Rb₂OsBr₄F₂ (C2/m)
functional: r2SCAN+rVV10
electrons per atom (filled shells, Rb 4p): 6.0
band centre from the valence band top (filled shells, Rb 4p): -10.24 eV
electrons per atom (filled shells, Os 5d): 5.9
band centre from the valence band top (filled shells, Os 5d): -3.37 eV
electrons per atom (filled shells, Br 4p): 5.4
band centre from the valence band top (filled shells, Br 4p): -2.69 eV

Ag₂CdGaF₈ (P2/m)
functional: DFT-r2SCAN
electrons per atom (filled shells, Ag 4d): 9.6
band centre from the valence band top (filled shells, Ag 4d): -1.71 eV
electrons per atom (filled shells, Cd 4d): 10
band centre from the valence band top (filled shells, Cd 4d): -6.69 eV
electrons per atom (filled shells, Ga 4s): 0.4
band centre from the valence band top (filled shells, Ga 4s): -7.11 eV

Ba2Mo3As3 (P-6m2)
functional: DFT-r2SCAN
electrons per atom (filled shells, As 4p): 4.3
band centre from the Fermi level (filled shells, As 4p): -2.97 eV

La₂YMgO (P4/mmm)
functional: r2SCAN+rVV10
electrons per atom (filled shells, O 2p): 4.8
band centre from the Fermi level (filled shells, O 2p): -5.45 eV

Ag3Ga2Al2 (C2/m)
functional: DFT-r2SCAN
electrons per atom (filled shells, Al 3p): 2.2
band centre from the Fermi level (filled shells, Al 3p): -3.74 eV

C₉H₉NO₂ (P1̄)
functional: r2SCAN+rVV10
electrons per atom (filled shells, C 2p): 2.7
band centre from the valence band top (filled shells, C 2p): -4.38 eV
electrons per atom (filled shells, H 1s): 0.6
band centre from the valence band top (filled shells, H 1s): -5.33 eV
electrons per atom (filled shells, O 2p): 4.6
band centre from the valence band top (filled shells, O 2p): -2.65 eV

Ba₂CaMg₃Sn₄ (P4̄m2)
functional: DFT-r2SCAN
electrons per atom (filled shells, Ba 5p): 6.0
band centre from the Fermi level (filled shells, Ba 5p): -13.80 eV
electrons per atom (filled shells, Sn 5s): 1.7
band centre from the Fermi level (filled shells, Sn 5s): -6.87 eV
electrons per atom (filled shells, Sn 5p): 4.0
band centre from the Fermi level (filled shells, Sn 5p): -1.52 eV

YCu₄In₆ (I4̄2m)
functional: DFT-r2SCAN
electrons per atom (filled shells, In 5p): 2.2
band centre from the Fermi level (filled shells, In 5p): -3.51 eV